Computed values

With PBE, we obtain for Sn substituting for Ga in ScGaO3 in R3c (1 in 8) (remark: doubtful) a total magnetization of the cell of 0.481 Bohr magnetons and a largest on-site spin moment of 0.148 Bohr magnetons.
Calculations on lithium replacing magnesium in a sheet of MgH₂O₂ (1/7 substitution) with PBEsol yield a total magnetization of the cell of 1 Bohr magnetons and a largest on-site spin moment of 0.092 Bohr magnetons.
Calculations on a neutral arsenic vacancy (site 4 of 6) in GaB₅As₆ in Cm, No. 8 (cell size N_atoms = 36) with PBE+D3(BJ) yield a total magnetization of the cell of 1 Bohr magnetons and a largest on-site spin moment of 0.722 Bohr magnetons.
With PBEsol, we obtain for niobium replacing germanium (site 1 of 2) in HfZrGe₂O₈ in I4̄, No. 82 (1/4 substitution) a total magnetization of the cell of 1 Bohr magnetons and a largest on-site spin moment of 0.650 Bohr magnetons.
Calculations on tin replacing phosphorus (site 3 of 3) in In₃P₂As in Pmm2, No. 25 (1/8 substitution) with revTPSS (remark: doubtful: the moment doesn't fit the electron count, so bands are partly filled on this k-mesh) yield a total magnetization of the cell of 0.638 Bohr magnetons and a largest on-site spin moment of 0.135 Bohr magnetons.
Calculations on neutral hydrogen in an interstitial position in WMoS₂Te₂ in P6̄m2, No. 187 (cell size N_atoms = 24) with r2SCAN+rVV10 (remark: doubtful) yield a total magnetization of the cell of 0.438 Bohr magnetons and a largest on-site spin moment of 0.071 Bohr magnetons.
Calculations on a neutral chlorine vacancy in cesium tetrachloropalladate(II) in P4/mmm, No. 123 (cell size N_atoms = 28) with PBE yield a total magnetization of the cell of 1 Bohr magnetons and a largest on-site spin moment of 0.670 Bohr magnetons.
Calculations on a neutral titanium vacancy (site 2 of 2) in ZrTi₃O₈ in Cmmm, No. 65 (cell size N_atoms = 24) with PBEsol (remark: doubtful: the moment doesn't fit the electron count, so bands are partly filled on this k-mesh) yield a total magnetization of the cell of 3.645 Bohr magnetons and a largest on-site spin moment of 0.740 Bohr magnetons.
Calculations on gallium replacing zinc (site 2 of 2) in 4H-zinc sulfide (1-in-16 doping, with +1.6% equibiaxial strain parallel to (0001)) with LDA (remark: doubtful: the moment doesn't fit the electron count, so bands are partly filled on this k-mesh) yield a total magnetization of the cell of 0.636 Bohr magnetons and a largest on-site spin moment of 0.264 Bohr magnetons.
Calculations on chlorine replacing oxygen in TiSiN₂O in Cc, No. 9 (25% Cl doping) with PBEsol yield a total magnetization of the cell of 1 Bohr magnetons and a largest on-site spin moment of 0.316 Bohr magnetons.
With RPBE, we obtain for nitrogen replacing oxygen (next to 2 Zr) in Ba₂ZrTiO₆ in P4mm, No. 99 (1/24 substitution) a total magnetization of the cell of 1 Bohr magnetons and a largest on-site spin moment of 0.700 Bohr magnetons.
Calculations on magnesium replacing indium in InGaS₂ in P6̄m2, No. 187 (1/8 substitution) with PBE+D3(BJ) (remark: doubtful: the moment doesn't fit the electron count, so bands are partly filled on this k-mesh) yield a total magnetization of the cell of 0.557 Bohr magnetons and a largest on-site spin moment of 0.046 Bohr magnetons.
Calculations on a neutral tin vacancy (site 1 of 2) in HfSn₃O₈ in C2/m, No. 12 (cell size N_atoms = 36) with PBE yield a total magnetization of the cell of 3.95 Bohr magnetons and a largest on-site spin moment of 0.480 Bohr magnetons.
Calculations on Cl substituting for O (next to 2 Ta) in Ba2ScTaO6 in Amm2 (1 in 18) with WC (remark: doubtful) yield a total magnetization of the cell of 0.111 Bohr magnetons and a largest on-site spin moment of 0.027 Bohr magnetons.
Calculations on niobium replacing titanium (site 1 of 3) in HfTi₃O₈ in Cm, No. 8 (16.7% Nb doping) with PBE (remark: doubtful) yield a total magnetization of the cell of 0.323 Bohr magnetons and a largest on-site spin moment of 0.045 Bohr magnetons.
Calculations on arsenic replacing selenium in CdHgSSe in P3m1, No. 156 (1/9 substitution) with PBEsol (remark: doubtful) yield a total magnetization of the cell of 0.468 Bohr magnetons and a largest on-site spin moment of 0.067 Bohr magnetons.
With PBE, we obtain for lead replacing titanium in a sheet of Ti₂Cl₃Br₃ (1/8 substitution) a total magnetization of the cell of 6 Bohr magnetons and a largest on-site spin moment of 0.786 Bohr magnetons.
Calculations on oxygen replacing nitrogen (site 1 of 4) in Ge₃Si₃N₈ in C2, No. 5 (6.25% O doping) with PBEsol (remark: doubtful) yield a total magnetization of the cell of 1 Bohr magnetons.
Calculations on mercury replacing aluminum in calcite-type aluminum orthoborate (1/8 substitution) with r²SCAN yield a total magnetization of the cell of 1 Bohr magnetons and a largest on-site spin moment of 0.195 Bohr magnetons.
Calculations on a neutral cobalt vacancy in CoZnO₃ in R3̄, No. 148 (cell size N_atoms = 40) with PBE yield a total magnetization of the cell of 11 Bohr magnetons and a largest on-site spin moment of 0.988 Bohr magnetons.
With PBE, we obtain for ruthenium replacing cobalt in alpha′-CoFe (6.25% Ru doping) a total magnetization of the cell of 71.47 Bohr magnetons and a largest on-site spin moment of 2.794 Bohr magnetons.
With PBEsol, we obtain for S substituting for Cl in RbCl in Cmmm (under -1.2% of biaxial strain in the (110) plane, 1 in 16) a total magnetization of the cell of 1 Bohr magnetons.
With PBE+D3, we obtain for a neutral antimony vacancy (site 5 of 6) in Sb₂STe₂ in P3m1, No. 156 (cell size N_atoms = 45) (remark: doubtful) a total magnetization of the cell of 0.002 Bohr magnetons and a largest on-site spin moment of 0.000 Bohr magnetons.
Calculations on bismuth replacing hafnium in HfZr₂TiO₈ in I4̄, No. 82 (1/4 substitution) with PBE+U yield a total magnetization of the cell of 1 Bohr magnetons and a largest on-site spin moment of 0.169 Bohr magnetons.
Calculations on a neutral lutetium vacancy in zircon-type lutetium phosphate (cell size N_atoms = 36) with PBEsol yield a total magnetization of the cell of 3 Bohr magnetons and a largest on-site spin moment of 0.309 Bohr magnetons.
Calculations on a neutral silicon vacancy in hafnium silicate in Cmmm, No. 65 (cell size N_atoms = 24) with PBEsol yield a total magnetization of the cell of 3.984 Bohr magnetons and a largest on-site spin moment of 0.801 Bohr magnetons.
With PBE+D3(BJ), we obtain for phosphorus replacing selenium (site 3 of 4) in InGaSe₂ in P3m1, No. 156 (6.25% P doping) (remark: doubtful: the moment doesn't fit the electron count, so bands are partly filled on this k-mesh) a total magnetization of the cell of 0.556 Bohr magnetons and a largest on-site spin moment of 0.053 Bohr magnetons.
With r²SCAN, we obtain for zinc replacing gallium in gallium nitride in Cmc2₁, No. 36 (1-in-16 doping, with -1.2% equibiaxial strain parallel to (112̄0)) (remark: doubtful) a total magnetization of the cell of 0.301 Bohr magnetons and a largest on-site spin moment of 0.021 Bohr magnetons.
Calculations on F substituting for O (site 1 of 2) in LiMnNbO4 in P4322 (1 in 16) with PBE yield a total magnetization of the cell of 19 Bohr magnetons and a largest on-site spin moment of 4.355 Bohr magnetons.
Calculations on cadmium replacing bismuth in K₃BiO₃ in P2₁3, No. 198 (1/4 substitution) with PBEsol yield a total magnetization of the cell of 1 Bohr magnetons and a largest on-site spin moment of 0.213 Bohr magnetons.
With LDA, we obtain for Cd substituting for Ga in In2ScGaO6 in R3 (1 in 4) a total magnetization of the cell of 1 Bohr magnetons and a largest on-site spin moment of 0.129 Bohr magnetons.
With PBEsol, we obtain for a neutral phosphorus vacancy (site 4 of 4) in In₂GaP₂Sb in P3m1, No. 156 (cell size N_atoms = 36) (remark: doubtful) a total magnetization of the cell of 0.097 Bohr magnetons and a largest on-site spin moment of 0.012 Bohr magnetons.